Computed values

At the HSE06 level, O vacancy with added N near the amorphous SiO<sub>2</sub>/amorphous InGaZnO<sub>4</sub> interface (at a depth of 6.3 Å in amorphous InGaZnO<sub>4</sub> from interface 2) (remark: one site in one model; its depth differs with its charge; this method missed its lab check) shows an isotropic N-14 hyperfine coupling of the atom with the most spin (charge state +4) of 36.9 MHz.
At the HSE06 level, O vacancy with added N near the amorphous HfO<sub>2</sub>/amorphous InGaZn<sub>4</sub>O<sub>7</sub> interface (at a depth of 1.0 Å in amorphous HfO<sub>2</sub> from interface 1) (remark: one site in one model; this method missed its lab check) shows an isotropic N-14 hyperfine coupling of the atom with the most spin (charge state +4) of 30.4 MHz.